{"formula": "alpha-quartz GeO2", "sg": "P3_121", "case": "oxygen divacancy, charge 0, atom: O with 2 Ge at 1.74 to 1.77 Å, 2.8 Å from the defect", "xc": "r2SCAN ΔSCF", "remark": "such values missed their lab check", "EB(O 1s) − EB(O 1s, perfect crystal) [eV]": -0.33, "O 1s BE shift due to initial-state effects, relative to the perfect lattice [eV]": -0.21, "ΔEB(O 1s) due to final-state effects (vs. the pristine host) [eV]": -0.12}
{"formula": "InGaZnO4 in the amorphous state", "case": "reaction Zn-O + NH3 → Zn-NH2 + H-O of one molecule with one Zn-O bond, at one 1.97 Å bond picked for a low transition state, with the attacked Zn bonded to 5 O, and the leaving O to 2 Zn, 1 Ga and 1 In at angles of 91°, 104° and 148° to the bond", "xc": "transition-state theory on r2SCAN+rVV10", "remark": "not checked against measurements; a learned potential made the glass; other bonds change too; includes the molecule's move from another atom, where it may react more easily; the attacked bond doesn't fully break; a higher saddle may lie on the way; no tunnelling or back reaction", "log10 prefactor (s⁻¹, incl. ZPE term, 25 °C)": 13.9, "log10 prefactor (s⁻¹, incl. ZPE term, 400 °C)": 13.7, "log10 prefactor (s⁻¹, incl. ZPE term, 900 °C)": 13.6}
{"formula": "amorphous indium gallium zinc oxide with an atomic ratio of In:Ga:Zn = 5:1:6", "case": "O atom (bonded to 1 In and 3 Zn; 3.38 Å from the defect) at interstitial H (charge -1; as H on metal; nearest metals Zn at 1.7 Å, In at 1.9 Å, Zn at 2.2 Å, Zn at 3.3 Å and In at 3.5 Å)", "xc": "HSE06 on r2SCAN geometries", "remark": "such values missed their lab check; a learned potential made the glass; usually not the lowest form at this charge", "C_Q(¹⁷O) [MHz]": 2.81}
{"formula": "the fourth transition state in the aqueous cleavage of the Si-N bond of Si(OSiH3)(NH2)2-NHSiH3 (a cluster model of silicon oxynitride) by H3PO4 with H3O⁺", "case": "3 further explicit waters, etchant at 1 mol/L, its parts already together, associative path; at this point: Si-O breaks", "xc": "ωB97M-V/SMD//B3LYP-D4", "Si(central)–N(leaving) Wiberg index": 0.76, "IAO partial charge of the central Si [e]": 1.80, "q_IAO(leaving N) [e]": -1.20}
{"formula": "polar orthorhombic (Pca21) Hf0.5Zr0.5O2 with Y on 6.25% of the cation sites and Ta on 6.25% of the cation sites", "case": "(001) layer biaxially strained by 0%, one Hf14Zr14Y2Ta2O64 quasirandom cell, no configurational averaging", "xc": "r2SCAN+rVV10", "mean polar displacement of the anions from their fluorite sites [Å]": 0.284}
{"formula": "oxidation of SiH(SiH3)2-H at its Si-H bond by H2O2 with added HF in aqueous solution (cluster model of Si)", "case": "+3 explicit H2O, [preassociated etchant] = 1 M, one-step oxidation", "xc": "LC-ωPBE-D3(BJ)/SMD//B3LYP-D4", "remark": "this method missed its lab check", "Gibbs energy of activation at 25 °C taken as the largest increase from the reactants or any preceding minimum [kJ mol⁻¹]": 164.9, "log10 of the per-bond transition state theory rate in s⁻¹ at 25 °C with 1 M preformed etchant complex": -16.1}
{"formula": "gaseous MoH4", "case": "name: molybdenum tetrahydride", "xc": "binary-encounter-Bethe (BEB) theory on G0W0 levels//ωB97X-D3(BJ)", "remark": "not checked against measurements", "maximum total ionisation cross section by electron impact [Å²]": 7.74, "energy of the electron-impact ionisation cross-section maximum [eV]": 64}
{"formula": "adsorbed Mg monomer on clean TaN(100) (cubic, distorted)", "xc": "r2SCAN+rVV10", "remark": "this method missed its lab check on metal adatoms; the slab's magnetism may be an artefact; a soft, vacancy-free slab, unlike the real crystal", "adsorption energy relative to the free atom (negative = bound) [eV]": -1.334}
{"formula": "Ru(0001), with a quarter layer of O in hcp hollows (2×2)", "case": "band of the skeletal bend at CH bonded to two C and Ru (mixed with the antisymmetric Ru-C stretch of CH bonded to two C and Ru; 4 modes per cell) at the reacting site after the step RuCp2 → Ru(C5H5)* + C5H5*, 1.0 nm² cell", "xc": "r2SCAN+rVV10", "remark": "such values missed their lab check in r2SCAN+rVV10; the product may have lower forms", "harmonic frequency ω of the band's lowest-frequency mode [cm⁻¹]": 578, "maximum harmonic wavenumber among the band's modes [cm⁻¹]": 615}
{"formula": "Mg at the Σ5 (210)[001] symmetric tilt grain boundary in fcc Al", "case": "1.12 solute atoms per nm²", "xc": "DFT-r2SCAN", "remark": "this method missed its lab check", "segregation energy at the most stable site, relative to the most stable site in bulk Al (negative = bound) [eV]": -0.41}
{"formula": "Si0.5Ge0.5(100)-p(2×2) (clean, asymmetric-dimer model)", "case": "C atom (bonded to 2 C and O) of intact adsorbed acetylacetone (enol), coverage = 0.82/nm2", "xc": "r2SCAN on r2SCAN+rVV10 geometries", "remark": "one random arrangement of the alloy", "C Bader charge (ground state) [e]": 0.37}
{"formula": "Si2N2O", "case": "recoiling Si atom, sinoite structure, axes c < b < a, bonded to 3 N and 1 O, 200-atom cell at 0 K, kicked along [-1 0.3 -0.33], 23° from pointing at a bonded neighbour, on a line that passes 0.6 Å from the O atom 1.5 Å ahead, one trajectory after a recoil of 32.6 eV", "xc": "HSE06 on r2SCAN geometries", "remark": "not checked against measurements", "max. PE over trajectory frames (perfect lattice taken as zero) [eV]": 27.00}
{"formula": "zinc on the aluminum site near the interface of a-Al2O3 on a-InGaZnO4", "case": "within a-Al2O3, 0.9 Å beyond interface 1, first shell of 4 O", "xc": "DFT-r2SCAN", "remark": "one site in one model; includes a wider rearrangement of the stack; involves a charge at which the stack's own anions bond to each other; not converged with the cell's size; the same calculation in HSE06 missed its lab check", "effective electron correlation energy, U_eff, of the defect in charge state 0 [eV]": 0.12}
{"formula": "NbAl3", "sg": "I4/mmm", "case": "dissolved Bi, rich limits set by the pure elements or spontaneous vacancies, ignoring other compounds", "xc": "RPBE on r2SCAN geometries", "remark": "the same calculation in r2SCAN missed its lab check", "activation energy for Al-vacancy-mediated diffusion at equilibrium under Nb-rich conditions, referenced to the most stable site [eV]": 1.74, "Q (V_Al mechanism, equilibrium, Al-rich, from the most stable site) [eV]": 2.29}
{"formula": "TaSi2", "sg": "P6222", "case": "Ga migration by the vacancy mechanism, on Si's site, paired with a vacancy of Si, rich limits set by the pure elements or spontaneous vacancies, ignoring other compounds", "xc": "optB86b-vdW on r2SCAN geometries", "remark": "the same calculation in r2SCAN missed its lab check; diffusion in real samples may be far faster", "Q with thermal equilibrium vacancies (Ta-rich limit) [eV]": 2.02, "Q with thermal equilibrium vacancies (Si-rich limit) [eV]": 2.70}
{"formula": "GaN(10-10), with one OH on each top Ga and one H on each top N", "case": "N atom (in C8H25HfN4; bonded to H, 2 C and Hf) of reacted Hf(NMe2)4 (split into C6H18HfN3 (on O) and C2H7N (with H from the slab, with no bond to the surface)), coverage 1.01 per nm²", "xc": "HSE06 ΔSCF on r2SCAN+rVV10 geometries", "remark": "not checked against measurements; other products may be lower", "N 1s binding energy shift relative to N bonded to 2 C and one Hf in gas-phase TDMAH [eV]": 1.56}